Simulation summary

Q: What does HSE06 hybrid DFT give for Li4CuCl5 (R3m)?
A: The calculated direct gap Eg,dir is 3.691 eV.

Q: What does HSE03 give for Hf3S5Te (P31m)?
A: The calculated direct gap Eg,dir is 1.786 eV and the hole conductivity effective mass (directional harmonic mean) is 0.446 m0.

Task: estimate the r2SCAN meta-GGA result for TiSnPt2S8 (C2/m).
Answer: calculated direct gap Eg,dir 0.969 eV

Experiment gives InGaZnO4 (R-3m) a band gap of 3.5 eV (single crystal).
Task: estimate the HSE03 result for indium gallium zinc oxide (InGaZnO4) (R3m).
Answer: calculated direct gap Eg,dir 2.705 eV

Q: What does DD-RSH-CAM give for AgH4WNTe4 (I-4)?
A: The calculated direct gap Eg,dir is 1.374 eV and the median of the energy distribution of optical transitions is 2.980 eV.

Q: What does PBEsol+SOC give for Al2SSe2 (I41md) (at 2 GPa)?
A: The calculated direct gap Eg,dir is 2.341 eV.

Task: estimate the WC result for ordered Cd0.5Zn0.5S (P-4m2).
Answer: calculated direct gap Eg,dir 1.320 eV

Task: estimate the GW (G0W0@r2SCAN) result for BaPbHgO2Cl2 (Cm) (constrained to the BaPbHgO2Br2 lattice).
Answer: calculated direct gap Eg,dir 4.484 eV

Q: What does r2SCAN0 give for C10H12N2 (Cc)?
A: The calculated direct gap Eg,dir is 4.827 eV.

Q: What does HSE06 hybrid DFT give for Zn4S2SeTe (Pm) (-1.6% biaxial strain in the (001) plane)?
A: The calculated direct gap Eg,dir is 1.612 eV, the hole conductivity effective mass (directional harmonic mean) is 0.336 m0, the strain energy Es is 4.306 meV per atom and the direction-averaged in-plane stress σip (positive for tension) is -1.904 GPa.

Q: What does rev-vdW-DF2 give for CdN3 (P21/c)?
A: The calculated direct gap Eg,dir is 1.279 eV.

Q: What does HSE06 hybrid DFT give for monogermane (GeH4) (P212121)?
A: The calculated direct gap Eg,dir is 7.056 eV and the median of the energy distribution of optical transitions is 9.676 eV.

Task: estimate the B1WC result for In6AlAs2P5 (Cm).
Answer: calculated direct gap Eg,dir 1.346 eV

Task: estimate the r2SCAN+D3(BJ) result for KCuF6 (R-3).
Answer: calculated direct gap Eg,dir 1.214 eV

Task: estimate the OFR2 result for Mg3InN3 (P63/mmc).
Answer: calculated direct gap Eg,dir 0.227 eV

Task: estimate the DFT-LDA result for HfTa2WO10 (P4) (P = 10 GPa).
Answer: calculated direct gap Eg,dir 1.877 eV